Simulation summary

## w-AlN, H interstitial next to Li replacing Al, charge +1, spin 1, about Cs symmetry, nucleus: N with 4 Al at 1.88 to 1.90 Å, 2.92 Å from the atom with the most spin, mean of 2 alike
HSE06 results
remark: the ground state is unsure
principal ¹⁴N hyperfine value (smallest in size): 0.02 MHz
principal ¹⁴N hyperfine value (middle in size): 0.03 MHz
principal ¹⁴N hyperfine value (largest in size): 3.34 MHz
core-polarization part of the isotropic ¹⁴N hyperfine coupling: -1.01 MHz

## cubic BN, Fe replacing B, charge 0, spin 5/2, about Td symmetry, nucleus: N with 4 B at 1.54 to 1.57 Å, 3.98 Å from the atom with the most spin, mean of 12 alike
HSE06 results
principal ¹⁴N hyperfine value (smallest in size): 0.58 MHz
principal ¹⁴N hyperfine value (middle in size): 0.60 MHz
principal ¹⁴N hyperfine value (largest in size): 1.22 MHz
core-polarization part of the isotropic ¹⁴N hyperfine coupling: -0.12 MHz